Relaxed structures from a DFT study of Mo at the Σ5 (001) twist grain boundary in fcc Ir

They can include metastable forms and reference structures, such as a clean host or a free molecule. Learned potentials proposed many of the starting structures, and made any amorphous part.

A periodic cell (Ir139Mo), relaxed in r2SCAN with the first 20 atoms held:
140
Lattice="6.0794 6.0794 0 -6.0794 6.0794 0 -1.2228 -2.4329 27.4378" pbc="T T T"
Ir -0.001 0.001 0.864
Ir -0.001 6.08 0.864
Ir -1.23 2.445 1.172
Ir 1.23 3.635 1.172
Ir -2.444 4.85 1.172
Ir 3.635 4.849 1.172
Ir -3.634 7.31 1.171
Ir 2.445 7.31 1.171
Ir -1.23 8.524 1.172
Ir 1.23 9.714 1.172
Ir -1.815 -0.624 26.271
Ir -0.621 1.839 26.271
Ir -3.026 3.052 26.274
Ir 3.053 3.052 26.274
Ir -5.492 4.243 26.271
Ir 0.587 4.243 26.271
Ir -1.815 5.455 26.271
Ir -0.621 7.919 26.271
Ir -4.259 6.686 26.572
Ir 1.82 6.686 26.572
Ir 0.606 1.808 3
Ir -3.039 3.038 3.041
Ir 3.04 3.038 3.041
Ir -0.605 4.266 3.001
Ir -4.267 5.471 3.002
Ir 1.813 5.471 3.002
Ir -1.811 6.684 3.002
Ir 4.269 6.684 3.002
Ir 0.606 7.887 3
Ir -0.605 10.345 3.001
Ir 0.001 -0.004 4.941
Ir -1.203 2.43 4.94
Ir 1.205 3.641 4.94
Ir -2.433 4.871 4.939
Ir 3.646 4.87 4.939
Ir 0.001 6.075 4.941
Ir -3.644 7.28 4.939
Ir 2.436 7.28 4.939
Ir -1.203 8.51 4.94
Ir 1.206 9.721 4.94
Ir 0.624 1.815 6.861
Ir -3.038 3.034 6.862
Ir 3.041 3.034 6.863
Ir -0.622 4.252 6.862
Ir -4.257 5.452 6.862
Ir 1.822 5.451 6.862
Ir -1.82 6.695 6.862
Ir 4.26 6.695 6.86
Ir 0.624 7.895 6.861
Ir -0.621 10.331 6.862
Ir 0.002 -0.008 8.782
Ir -1.202 2.426 8.785
Ir 1.206 3.638 8.783
Ir -2.432 4.866 8.785
Ir 3.646 4.867 8.784
Ir 0.002 6.072 8.781
Ir -3.645 7.274 8.784
Ir 2.436 7.276 8.784
Ir -1.204 8.505 8.784
Ir 1.207 9.717 8.785
Ir -1.808 0.596 10.723
Ir 0.608 1.8 10.725
Ir -3.037 3.027 10.683
Ir 3.041 3.024 10.684
Ir -0.605 4.258 10.722
Ir -4.267 5.462 10.724
Ir 1.815 5.462 10.72
Ir -1.811 6.676 10.725
Ir 0.605 7.878 10.722
Ir -0.605 10.338 10.723
Ir -4.852 3.615 12.544
Ir 1.232 3.63 12.549
Ir 3.636 4.833 12.548
Ir -1.229 2.436 12.554
Ir -2.448 4.835 12.553
Ir -3.629 7.302 12.556
Ir 2.454 7.297 12.556
Ir -1.227 8.511 12.554
Ir 0.008 -0.01 12.849
Ir 0.007 6.05 12.832
Ir -3.046 3.04 14.591
Ir 3.032 3.055 14.623
Ir -0.589 1.827 14.897
Ir -5.465 4.295 14.89
Ir 0.583 4.294 14.887
Ir -1.82 5.494 14.887
Ir 4.273 5.516 14.871
Ir -4.277 6.692 14.896
Ir 1.791 6.69 14.891
Ir -0.6 7.896 14.898
Ir -2.423 1.224 16.716
Ir 1.245 2.459 16.718
Ir -1.23 3.66 16.717
Ir -3.664 4.845 16.721
Ir 2.449 4.858 16.71
Ir -2.432 7.335 16.717
Ir 1.204 8.523 16.721
Mo -1.236 9.757 16.652
Ir -0.008 -0.005 16.763
Ir -0.029 6.109 16.761
Ir -1.835 -0.61 18.649
Ir 3.045 3.055 18.645
Ir -5.492 4.246 18.647
Ir -0.605 1.844 18.656
Ir -3.047 3.044 18.653
Ir 0.603 4.26 18.652
Ir -1.847 5.486 18.658
Ir -4.251 6.693 18.662
Ir 1.831 6.691 18.66
Ir -0.614 7.93 18.657
Ir -0.005 -0.005 20.58
Ir -2.438 1.242 20.588
Ir -4.877 2.432 20.576
Ir 1.194 2.422 20.59
Ir -1.22 3.661 20.571
Ir -3.637 4.879 20.594
Ir 2.43 4.869 20.576
Ir 0.005 6.067 20.599
Ir -2.429 7.313 20.576
Ir -1.222 9.74 20.573
Ir -1.825 -0.595 22.5
Ir -0.613 1.818 22.503
Ir -3.054 3.045 22.498
Ir 3.025 3.047 22.493
Ir -5.464 4.256 22.5
Ir 0.615 4.258 22.502
Ir -1.827 5.486 22.504
Ir -4.26 6.692 22.508
Ir 1.822 6.692 22.509
Ir -0.615 7.899 22.5
Ir 0.008 0.003 24.444
Ir -2.447 1.217 24.441
Ir -4.865 2.425 24.44
Ir 1.214 2.427 24.439
Ir -1.221 3.648 24.402
Ir -3.651 4.874 24.438
Ir 2.428 4.875 24.439
Ir 0.005 6.083 24.442
Ir -2.45 7.297 24.443
Ir -1.222 9.727 24.4

A periodic cell (Ir139Mo), relaxed in r2SCAN with the first 20 atoms held:
140
Lattice="6.0794 6.0794 0 -6.0794 6.0794 0 -1.2228 -2.4329 27.4378" pbc="T T T"
Ir -0.001 0.001 0.864
Ir -0.001 6.08 0.864
Ir -1.23 2.445 1.172
Ir 1.23 3.635 1.172
Ir -2.444 4.85 1.172
Ir 3.635 4.849 1.172
Ir -3.634 7.31 1.171
Ir 2.445 7.31 1.171
Ir -1.23 8.524 1.172
Ir 1.23 9.714 1.172
Ir -1.815 -0.624 26.271
Ir -0.621 1.839 26.271
Ir -3.026 3.052 26.274
Ir 3.053 3.052 26.274
Ir -5.492 4.243 26.271
Ir 0.587 4.243 26.271
Ir -1.815 5.455 26.271
Ir -0.621 7.919 26.271
Ir -4.259 6.686 26.572
Ir 1.82 6.686 26.572
Ir 0.604 1.811 3.001
Ir -3.041 3.04 3.04
Ir 3.038 3.04 3.04
Ir -0.606 4.268 3.002
Ir -4.269 5.473 3.002
Ir 1.811 5.473 3.002
Ir -1.813 6.686 3.002
Ir 4.267 6.686 3.002
Ir 0.604 7.89 3.001
Ir -0.606 10.348 3.002
Ir -0.003 0.001 4.941
Ir -1.207 2.435 4.939
Ir 1.201 3.646 4.94
Ir -2.437 4.875 4.939
Ir 3.642 4.876 4.939
Ir -0.003 6.08 4.941
Ir -3.648 7.285 4.94
Ir 2.431 7.285 4.939
Ir -1.208 8.515 4.939
Ir 1.201 9.726 4.939
Ir 0.618 1.822 6.861
Ir -3.044 3.041 6.862
Ir 3.035 3.041 6.863
Ir -0.627 4.259 6.863
Ir -4.263 5.458 6.861
Ir 1.816 5.458 6.862
Ir -1.826 6.702 6.861
Ir 4.253 6.703 6.861
Ir 0.618 7.902 6.86
Ir -0.627 10.339 6.862
Ir -0.006 0.001 8.781
Ir -1.212 2.434 8.785
Ir 1.197 3.647 8.783
Ir -2.44 4.876 8.785
Ir 3.639 4.876 8.783
Ir -0.007 6.081 8.782
Ir -3.652 7.286 8.784
Ir 2.428 7.284 8.785
Ir -1.21 8.515 8.784
Ir 1.198 9.725 8.784
Ir -1.821 0.609 10.722
Ir 0.598 1.814 10.726
Ir -3.049 3.041 10.683
Ir 3.027 3.042 10.683
Ir -0.614 4.271 10.726
Ir -4.281 5.477 10.72
Ir 1.803 5.475 10.723
Ir -1.82 6.688 10.722
Ir 0.598 7.89 10.724
Ir -0.615 10.348 10.721
Ir -2.465 4.856 12.543
Ir 3.628 4.85 12.549
Ir -1.241 8.524 12.549
Ir -1.239 2.449 12.555
Ir -4.86 3.633 12.554
Ir 1.225 3.637 12.554
Ir -3.642 7.312 12.555
Ir 2.442 7.314 12.555
Ir -0.024 -0.004 12.83
Ir -0.004 6.075 12.849
Ir -3.048 3.04 14.591
Ir 3.044 3.04 14.621
Ir -0.599 1.813 14.893
Ir -5.479 4.28 14.894
Ir 0.603 4.268 14.899
Ir -1.789 5.459 14.887
Ir 4.288 5.489 14.887
Ir -4.273 6.673 14.891
Ir 1.82 6.66 14.891
Ir -0.574 7.88 14.875
Ir -2.429 1.221 16.723
Ir 1.257 2.424 16.714
Ir -1.245 3.656 16.715
Ir 2.453 4.832 16.719
Ir -3.643 4.873 16.722
Mo -2.411 7.31 16.653
Ir 1.221 8.495 16.714
Ir -1.227 9.705 16.707
Ir 0.023 0.023 16.761
Ir -0.013 6.083 16.763
Ir 3.048 3.024 18.644
Ir -1.84 5.489 18.648
Ir -0.616 7.906 18.649
Ir -1.828 -0.608 18.653
Ir -0.6 1.84 18.658
Ir -3.041 3.04 18.653
Ir -5.473 4.242 18.653
Ir 0.608 4.244 18.653
Ir -4.235 6.688 18.665
Ir 1.839 6.679 18.663
Ir -0.009 -0.016 20.598
Ir -2.426 1.222 20.578
Ir -4.859 2.429 20.589
Ir 1.213 2.421 20.578
Ir -1.208 3.637 20.587
Ir -3.644 4.865 20.575
Ir 2.426 4.875 20.589
Ir -0.002 6.073 20.581
Ir -2.425 7.304 20.579
Ir -1.218 9.731 20.569
Ir -1.82 -0.597 22.503
Ir -0.611 1.815 22.504
Ir -3.053 3.041 22.497
Ir 3.029 3.042 22.493
Ir -5.461 4.249 22.504
Ir 0.618 4.251 22.503
Ir -1.823 5.48 22.5
Ir -4.254 6.686 22.504
Ir 1.824 6.685 22.508
Ir -0.612 7.892 22.501
Ir 0.009 0.003 24.442
Ir -2.448 1.214 24.446
Ir -4.863 2.419 24.439
Ir 1.216 2.422 24.44
Ir -1.222 3.646 24.399
Ir -3.65 4.873 24.439
Ir 2.431 4.87 24.438
Ir 0.009 6.08 24.445
Ir -2.448 7.294 24.443
Ir -1.221 9.725 24.399

A periodic cell (Ir139Mo), relaxed in r2SCAN with the first 20 atoms held:
140
Lattice="6.0794 6.0794 0 -6.0794 6.0794 0 -1.2228 -2.4329 27.4378" pbc="T T T"
Ir -0.001 0.001 0.864
Ir -0.001 6.08 0.864
Ir -1.23 2.445 1.172
Ir 1.23 3.635 1.172
Ir -2.444 4.85 1.172
Ir 3.635 4.849 1.172
Ir -3.634 7.31 1.171
Ir 2.445 7.31 1.171
Ir -1.23 8.524 1.172
Ir 1.23 9.714 1.172
Ir -1.815 -0.624 26.271
Ir -0.621 1.839 26.271
Ir -3.026 3.052 26.274
Ir 3.053 3.052 26.274
Ir -5.492 4.243 26.271
Ir 0.587 4.243 26.271
Ir -1.815 5.455 26.271
Ir -0.621 7.919 26.271
Ir -4.259 6.686 26.572
Ir 1.82 6.686 26.572
Ir 0.609 1.81 3
Ir -3.037 3.037 3.042
Ir 3.042 3.04 3.041
Ir -0.602 4.268 3.002
Ir -4.264 5.473 3.002
Ir 1.813 5.473 3.002
Ir -1.809 6.689 3.003
Ir 4.272 6.686 3.001
Ir 0.609 7.891 2.997
Ir -0.601 10.349 3.002
Ir 0.006 0.001 4.945
Ir -1.198 2.435 4.943
Ir 1.21 3.647 4.943
Ir -2.429 4.878 4.937
Ir 3.651 4.876 4.938
Ir 0.004 6.082 4.94
Ir -3.64 7.286 4.942
Ir 2.44 7.284 4.939
Ir -1.198 8.517 4.94
Ir 1.213 9.725 4.941
Ir 1.838 5.474 6.848
Ir 0.63 1.822 6.862
Ir -3.043 3.049 6.851
Ir 3.045 3.039 6.868
Ir -0.611 4.257 6.867
Ir -4.252 5.461 6.866
Ir -1.801 6.696 6.853
Ir 4.269 6.704 6.864
Ir 0.63 7.904 6.863
Ir -0.621 10.327 6.852
Ir 0.017 0.014 8.79
Ir -1.185 2.43 8.784
Ir 1.209 3.633 8.793
Ir -2.426 4.878 8.789
Ir 3.656 4.876 8.788
Ir 0.008 6.079 8.782
Ir -3.649 7.292 8.792
Ir 2.447 7.278 8.784
Ir -1.192 8.519 8.785
Ir 1.222 9.729 8.789
Ir -1.777 0.614 10.726
Ir -3.009 3.017 10.682
Ir 3.036 3.037 10.679
Ir -0.59 4.25 10.72
Ir -4.261 5.496 10.731
Ir 1.804 5.465 10.722
Ir -1.811 6.703 10.725
Ir 0.621 7.895 10.721
Ir -0.576 10.371 10.724
Mo 0.639 1.808 10.79
Ir -1.22 2.45 12.547
Ir -2.431 4.839 12.546
Ir 3.651 4.85 12.543
Ir -1.207 8.541 12.547
Ir -4.822 3.632 12.553
Ir 1.259 3.662 12.553
Ir -3.597 7.318 12.571
Ir 2.458 7.306 12.554
Ir 0.017 0 12.82
Ir 0.003 6.079 12.852
Ir -3.073 3.041 14.613
Ir 3.026 3.042 14.596
Ir -0.617 1.806 14.89
Ir -5.498 4.267 14.893
Ir 0.567 4.263 14.896
Ir -1.827 5.488 14.884
Ir 4.258 5.484 14.886
Ir -4.294 6.674 14.888
Ir 1.788 6.67 14.883
Ir -0.613 7.883 14.89
Ir -2.45 1.222 16.717
Ir 1.213 2.429 16.718
Ir -1.249 3.643 16.715
Ir -3.666 4.854 16.722
Ir 2.414 4.851 16.718
Ir -2.45 7.304 16.719
Ir 1.212 8.508 16.719
Ir -1.245 9.725 16.713
Ir -0.02 -0.001 16.76
Ir -0.017 6.079 16.761
Ir -1.852 -0.607 18.658
Ir -0.62 1.831 18.657
Ir -3.055 3.038 18.653
Ir 3.024 3.037 18.652
Ir -5.487 4.243 18.658
Ir 0.593 4.244 18.656
Ir -1.85 5.473 18.657
Ir -4.259 6.683 18.664
Ir 1.819 6.684 18.664
Ir -0.619 7.912 18.656
Ir -0.011 -0.009 20.586
Ir -2.438 1.224 20.58
Ir -4.882 2.421 20.581
Ir 1.197 2.422 20.58
Ir -1.228 3.654 20.573
Ir -3.659 4.862 20.581
Ir 2.421 4.862 20.58
Ir -0.011 6.071 20.587
Ir -2.438 7.303 20.581
Ir -1.229 9.733 20.573
Ir -1.832 -0.598 22.503
Ir -0.62 1.813 22.503
Ir -3.06 3.042 22.497
Ir 3.019 3.042 22.497
Ir -5.47 4.251 22.503
Ir 0.61 4.251 22.503
Ir -1.831 5.481 22.503
Ir -4.264 6.686 22.508
Ir 1.815 6.687 22.508
Ir -0.621 7.892 22.503
Ir 0.004 0 24.444
Ir -2.452 1.215 24.443
Ir -4.868 2.422 24.44
Ir 1.212 2.422 24.44
Ir -1.224 3.645 24.4
Ir -3.654 4.873 24.439
Ir 2.426 4.873 24.439
Ir 0.004 6.08 24.444
Ir -2.452 7.294 24.442
Ir -1.224 9.724 24.399

A periodic cell (Ir139Mo), relaxed in r2SCAN with the first 20 atoms held:
140
Lattice="6.0794 6.0794 0 -6.0794 6.0794 0 -1.2228 -2.4329 27.4378" pbc="T T T"
Ir -0.001 0.001 0.864
Ir -0.001 6.08 0.864
Ir -1.23 2.445 1.172
Ir 1.23 3.635 1.172
Ir -2.444 4.85 1.172
Ir 3.635 4.849 1.172
Ir -3.634 7.31 1.171
Ir 2.445 7.31 1.171
Ir -1.23 8.524 1.172
Ir 1.23 9.714 1.172
Ir -1.815 -0.624 26.271
Ir -0.621 1.839 26.271
Ir -3.026 3.052 26.274
Ir 3.053 3.052 26.274
Ir -5.492 4.243 26.271
Ir 0.587 4.243 26.271
Ir -1.815 5.455 26.271
Ir -0.621 7.919 26.271
Ir -4.259 6.686 26.572
Ir 1.82 6.686 26.572
Ir 0.607 1.813 3.001
Ir -3.039 3.042 3.04
Ir 3.04 3.042 3.041
Ir -0.604 4.271 3.001
Ir -4.266 5.476 3.002
Ir 1.814 5.475 3.002
Ir -1.81 6.688 3.002
Ir 4.27 6.688 3.002
Ir 0.607 7.892 3.001
Ir -0.604 10.35 3.001
Ir 0.002 0.005 4.941
Ir -1.203 2.439 4.939
Ir 1.206 3.65 4.94
Ir -2.432 4.879 4.939
Ir 3.647 4.88 4.939
Ir 0.002 6.084 4.941
Ir -3.642 7.289 4.939
Ir 2.437 7.289 4.939
Ir -1.202 8.518 4.939
Ir 1.206 9.73 4.94
Ir 0.625 1.828 6.862
Ir -3.037 3.046 6.862
Ir 3.042 3.046 6.862
Ir -0.621 4.264 6.862
Ir -4.256 5.464 6.861
Ir 1.824 5.464 6.862
Ir -1.818 6.708 6.861
Ir 4.261 6.707 6.862
Ir 0.625 7.908 6.861
Ir -0.62 10.345 6.862
Ir 0.003 0.009 8.782
Ir -1.202 2.442 8.785
Ir 1.208 3.653 8.784
Ir -2.432 4.883 8.784
Ir 3.648 4.885 8.783
Ir 0.003 6.088 8.781
Ir -3.642 7.292 8.784
Ir 2.436 7.293 8.785
Ir -1.201 8.521 8.783
Ir 1.207 9.732 8.785
Ir -1.808 0.618 10.724
Ir 0.61 1.823 10.723
Ir -3.035 3.052 10.683
Ir 3.045 3.055 10.683
Ir -0.6 4.283 10.722
Ir -4.267 5.484 10.722
Ir 1.815 5.483 10.725
Ir -1.811 6.697 10.72
Ir 0.611 7.903 10.722
Ir -0.603 10.36 10.724
Ir -1.22 2.465 12.545
Ir -1.223 8.532 12.549
Ir -4.842 3.645 12.554
Ir 1.235 3.649 12.554
Ir -2.447 4.862 12.553
Ir 3.636 4.857 12.553
Ir -3.629 7.326 12.55
Ir 2.455 7.324 12.556
Ir 0.001 0.006 12.848
Ir 0.002 6.105 12.831
Ir -3.046 3.042 14.591
Ir 3.033 3.025 14.623
Ir -0.629 1.784 14.892
Ir -5.507 4.252 14.894
Ir 0.584 4.263 14.895
Ir -1.804 5.471 14.893
Ir 4.263 5.469 14.896
Ir -4.284 6.644 14.87
Ir 1.807 6.668 14.886
Ir -0.599 7.864 14.89
Mo 1.229 2.401 16.65
Ir -2.431 1.233 16.721
Ir -1.213 3.635 16.72
Ir 2.418 4.823 16.717
Ir -3.672 4.854 16.716
Ir -2.462 7.298 16.711
Ir 1.22 8.498 16.72
Ir -1.255 9.699 16.714
Ir -0.002 0.009 16.763
Ir 0.019 6.053 16.761
Ir -0.598 1.834 18.648
Ir 3.019 3.023 18.645
Ir -1.841 -0.613 18.654
Ir -3.046 3.033 18.653
Ir -5.485 4.235 18.655
Ir 0.602 4.228 18.658
Ir -1.845 5.468 18.653
Ir -4.257 6.689 18.657
Ir 1.834 6.673 18.665
Ir -0.615 7.899 18.652
Ir -0.003 -0.011 20.581
Ir -2.447 1.21 20.593
Ir -4.878 2.418 20.579
Ir 1.204 2.418 20.58
Ir -1.221 3.646 20.569
Ir -3.647 4.846 20.588
Ir 2.425 4.854 20.576
Ir -0.013 6.076 20.598
Ir -2.434 7.3 20.576
Ir -1.21 9.734 20.583
Ir -1.826 -0.602 22.504
Ir -0.616 1.81 22.5
Ir -3.058 3.04 22.498
Ir 3.024 3.038 22.493
Ir -5.467 4.247 22.504
Ir 0.615 4.247 22.5
Ir -1.829 5.478 22.505
Ir -4.261 6.684 22.505
Ir 1.821 6.684 22.508
Ir -0.616 7.886 22.502
Ir 0.008 -0.001 24.444
Ir -2.449 1.215 24.442
Ir -4.866 2.42 24.444
Ir 1.214 2.42 24.441
Ir -1.221 3.643 24.399
Ir -3.653 4.871 24.438
Ir 2.427 4.87 24.439
Ir 0.011 6.078 24.444
Ir -2.45 7.293 24.443
Ir -1.223 9.721 24.399

A periodic cell (Ir139Mo), relaxed in r2SCAN with the first 20 atoms held:
140
Lattice="6.0794 6.0794 0 -6.0794 6.0794 0 -1.2228 -2.4329 27.4378" pbc="T T T"
Ir -0.001 0.001 0.864
Ir -0.001 6.08 0.864
Ir -1.23 2.445 1.172
Ir 1.23 3.635 1.172
Ir -2.444 4.85 1.172
Ir 3.635 4.849 1.172
Ir -3.634 7.31 1.171
Ir 2.445 7.31 1.171
Ir -1.23 8.524 1.172
Ir 1.23 9.714 1.172
Ir -1.815 -0.624 26.271
Ir -0.621 1.839 26.271
Ir -3.026 3.052 26.274
Ir 3.053 3.052 26.274
Ir -5.492 4.243 26.271
Ir 0.587 4.243 26.271
Ir -1.815 5.455 26.271
Ir -0.621 7.919 26.271
Ir -4.259 6.686 26.572
Ir 1.82 6.686 26.572
Ir 0.607 1.808 3
Ir -3.04 3.038 3.041
Ir 3.037 3.037 3.042
Ir -0.604 4.269 3.002
Ir -4.266 5.471 3.001
Ir 1.815 5.471 2.999
Ir -1.811 6.684 3.002
Ir 4.27 6.682 3.002
Ir 0.609 7.889 3.002
Ir -0.604 10.346 3.002
Ir 0.003 -0.005 4.945
Ir -1.202 2.43 4.938
Ir 1.205 3.641 4.94
Ir -2.432 4.871 4.942
Ir 3.647 4.868 4.94
Ir 0.003 6.077 4.94
Ir -3.642 7.279 4.943
Ir 2.439 7.279 4.939
Ir -1.201 8.51 4.939
Ir 1.208 9.722 4.942
Ir -0.604 4.243 6.848
Ir 0.627 1.812 6.865
Ir -3.038 3.036 6.868
Ir 3.051 3.045 6.85
Ir -4.256 5.452 6.862
Ir 1.826 5.452 6.864
Ir -1.82 6.692 6.867
Ir 4.249 6.701 6.851
Ir 0.619 7.884 6.854
Ir -0.618 10.332 6.867
Ir 0.016 -0.015 8.79
Ir -1.201 2.424 8.789
Ir 1.201 3.634 8.784
Ir -2.444 4.872 8.793
Ir 3.651 4.86 8.789
Ir 0.002 6.073 8.782
Ir -3.647 7.266 8.785
Ir 2.443 7.273 8.785
Ir -1.199 8.506 8.788
Ir 1.216 9.73 8.792
Ir -1.788 0.577 10.723
Ir 0.617 1.78 10.726
Ir -3.04 3.046 10.68
Ir 3.021 3.009 10.682
Ir -0.612 4.278 10.722
Ir 1.818 5.461 10.72
Ir -1.827 6.673 10.719
Ir 0.626 7.893 10.727
Ir -0.581 10.341 10.732
Mo -4.271 5.442 10.789
Ir -1.223 2.428 12.543
Ir -3.624 7.302 12.548
Ir 2.467 7.291 12.549
Ir -1.235 8.51 12.547
Ir -4.839 3.603 12.569
Ir 1.229 3.628 12.552
Ir -2.418 4.822 12.552
Ir 3.632 4.823 12.553
Ir 0.007 -0.016 12.82
Ir 0.005 6.077 12.851
Ir -3.044 3.048 14.596
Ir 3.035 3.068 14.614
Ir -0.606 1.818 14.891
Ir -5.492 4.286 14.893
Ir 0.583 4.284 14.887
Ir -1.822 5.507 14.894
Ir 4.262 5.494 14.89
Ir -4.282 6.689 14.884
Ir 1.796 6.685 14.884
Ir -0.603 7.902 14.891
Ir -2.442 1.236 16.719
Ir 1.221 2.442 16.715
Ir -1.237 3.659 16.713
Ir -3.658 4.866 16.721
Ir 2.421 4.866 16.721
Ir -2.445 7.319 16.722
Ir 1.224 8.522 16.718
Ir -1.234 9.738 16.716
Ir -0.008 0.018 16.76
Ir -0.008 6.094 16.76
Ir -1.843 -0.596 18.658
Ir -0.614 1.844 18.658
Ir -3.049 3.049 18.652
Ir 3.031 3.048 18.653
Ir -5.482 4.254 18.657
Ir 0.601 4.255 18.656
Ir -1.843 5.483 18.657
Ir -4.254 6.693 18.664
Ir 1.828 6.693 18.663
Ir -0.613 7.922 18.657
Ir -0.005 -0.001 20.587
Ir -2.433 1.232 20.58
Ir -4.877 2.43 20.582
Ir 1.203 2.429 20.58
Ir -1.224 3.661 20.573
Ir -3.654 4.871 20.58
Ir 2.425 4.871 20.581
Ir -0.005 6.078 20.587
Ir -2.432 7.311 20.58
Ir -1.224 9.741 20.573
Ir -1.828 -0.593 22.503
Ir -0.616 1.819 22.503
Ir -3.056 3.048 22.497
Ir 3.023 3.047 22.497
Ir -5.466 4.257 22.503
Ir 0.614 4.257 22.503
Ir -1.827 5.487 22.503
Ir -4.26 6.692 22.508
Ir 1.819 6.693 22.508
Ir -0.617 7.898 22.503
Ir 0.007 0.003 24.445
Ir -2.45 1.217 24.443
Ir -4.866 2.426 24.439
Ir 1.213 2.425 24.44
Ir -1.222 3.648 24.4
Ir -3.652 4.876 24.439
Ir 2.427 4.876 24.439
Ir 0.007 6.083 24.445
Ir -2.45 7.297 24.443
Ir -1.222 9.727 24.4

A periodic cell (Ir139Mo), relaxed in r2SCAN with the first 20 atoms held:
140
Lattice="6.0794 6.0794 0 -6.0794 6.0794 0 -1.2228 -2.4329 27.4378" pbc="T T T"
Ir -0.001 0.001 0.864
Ir -0.001 6.08 0.864
Ir -1.23 2.445 1.172
Ir 1.23 3.635 1.172
Ir -2.444 4.85 1.172
Ir 3.635 4.849 1.172
Ir -3.634 7.31 1.171
Ir 2.445 7.31 1.171
Ir -1.23 8.524 1.172
Ir 1.23 9.714 1.172
Ir -1.815 -0.624 26.271
Ir -0.621 1.839 26.271
Ir -3.026 3.052 26.274
Ir 3.053 3.052 26.274
Ir -5.492 4.243 26.271
Ir 0.587 4.243 26.271
Ir -1.815 5.455 26.271
Ir -0.621 7.919 26.271
Ir -4.259 6.686 26.572
Ir 1.82 6.686 26.572
Ir 0.603 1.809 3.001
Ir -3.041 3.043 3.042
Ir 3.038 3.041 3.041
Ir -0.607 4.268 2.997
Ir -4.269 5.473 3.001
Ir 1.812 5.471 3.003
Ir -1.81 6.686 3.002
Ir 4.267 6.686 3.002
Ir 0.605 7.89 3.001
Ir -0.606 10.348 3.001
Ir -0.003 0 4.945
Ir -1.21 2.434 4.941
Ir 1.201 3.643 4.94
Ir -2.437 4.876 4.939
Ir 3.644 4.874 4.942
Ir -0.001 6.078 4.94
Ir -3.647 7.284 4.939
Ir 2.433 7.282 4.938
Ir -1.207 8.513 4.943
Ir 1.201 9.725 4.943
Ir -1.834 6.685 6.847
Ir 0.625 1.833 6.851
Ir -3.032 3.032 6.851
Ir 3.039 3.041 6.868
Ir -0.626 4.256 6.864
Ir -4.265 5.456 6.865
Ir 1.806 5.463 6.854
Ir 4.256 6.699 6.866
Ir 0.615 7.903 6.866
Ir -0.626 10.337 6.862
Ir -0.012 -0.013 8.79
Ir -1.216 2.43 8.789
Ir 1.196 3.64 8.785
Ir -2.444 4.881 8.784
Ir 3.653 4.867 8.793
Ir -0.003 6.08 8.782
Ir -3.652 7.283 8.788
Ir 2.43 7.281 8.789
Ir -1.204 8.526 8.793
Ir 1.19 9.728 8.784
Ir -1.813 0.584 10.732
Ir 0.581 1.79 10.724
Ir 3.051 3.042 10.679
Ir -3.064 3.062 10.682
Ir -0.615 4.266 10.721
Ir -4.297 5.466 10.726
Ir 1.815 5.456 10.725
Ir -1.799 6.695 10.721
Ir 0.596 7.911 10.72
Mo -0.633 10.352 10.79
Ir -4.851 3.632 12.547
Ir 1.215 3.62 12.547
Ir -3.644 7.308 12.545
Ir 2.438 7.32 12.548
Ir -1.249 2.45 12.553
Ir 3.604 4.84 12.568
Ir -2.451 4.854 12.551
Ir -1.251 8.499 12.552
Ir -0.01 -0.002 12.822
Ir 0.008 6.077 12.853
Ir -3.019 3.036 14.614
Ir 3.041 3.038 14.595
Ir -0.597 1.81 14.895
Ir -5.479 4.272 14.888
Ir 0.596 4.274 14.887
Ir -1.801 5.489 14.885
Ir 4.28 5.486 14.89
Ir -4.271 6.676 14.884
Ir 1.813 6.672 14.884
Ir -0.584 7.895 14.899
Ir -2.43 1.224 16.722
Ir 1.234 2.432 16.717
Ir -1.223 3.649 16.716
Ir -3.645 4.856 16.717
Ir 2.434 4.853 16.72
Ir -2.43 7.306 16.718
Ir 1.237 8.514 16.719
Ir -1.224 9.728 16.715
Ir 0.01 0.003 16.76
Ir 0.007 6.082 16.761
Ir -1.834 -0.603 18.657
Ir -0.604 1.835 18.658
Ir -3.039 3.04 18.653
Ir 3.041 3.041 18.652
Ir -5.471 4.247 18.657
Ir 0.608 4.245 18.657
Ir -1.832 5.474 18.657
Ir -4.241 6.685 18.665
Ir 1.836 6.685 18.664
Ir -0.604 7.913 18.656
Ir 0.002 -0.007 20.587
Ir -2.426 1.226 20.58
Ir -4.87 2.423 20.581
Ir 1.21 2.423 20.58
Ir -1.216 3.656 20.574
Ir -3.647 4.864 20.58
Ir 2.433 4.864 20.581
Ir 0.002 6.072 20.587
Ir -2.426 7.305 20.58
Ir -1.216 9.735 20.573
Ir -1.822 -0.597 22.503
Ir -0.611 1.815 22.503
Ir -3.051 3.043 22.496
Ir 3.028 3.043 22.497
Ir -5.461 4.252 22.503
Ir 0.62 4.252 22.503
Ir -1.822 5.482 22.503
Ir -4.255 6.688 22.508
Ir 1.824 6.689 22.508
Ir -0.611 7.894 22.503
Ir 0.01 0.001 24.445
Ir -2.447 1.216 24.442
Ir -4.863 2.423 24.441
Ir 1.216 2.423 24.441
Ir -1.22 3.646 24.4
Ir -3.649 4.874 24.439
Ir 2.43 4.873 24.439
Ir 0.01 6.081 24.445
Ir -2.447 7.295 24.442
Ir -1.219 9.726 24.399
